DFT results

At the r2SCAN+U level, LiCuO₂ (lithium copper oxide) (Pmmm) shows a computed minimum direct energy gap of 1.48 eV.